DFT results

A Zn atom (bonded to 3 O; 3.98 Å from the defect) at an O vacancy (charge +2; the missing O was bonded to 1 In, 1 Ga and 1 Zn; nearest metals In at 2.3 Å, Zn at 2.4 Å, Ga at 2.7 Å, Zn at 2.9 Å and Zn at 3.5 Å) in amorphous InGaZnO4 of low density (4.75 g/cm³) was studied in HSE06 on r2SCAN geometries (remark: such values missed their lab check; a learned potential made the glass; includes a lasting rearrangement of the glass), where its ⁶⁷Zn quadrupole coupling constant (C_Q) equals 57.3 MHz.